First-principles data

formula, symmetry, functional, calculated band gap [eV]
Mg3In2Sn, P4/mmm, DFT (r2SCAN), 0.00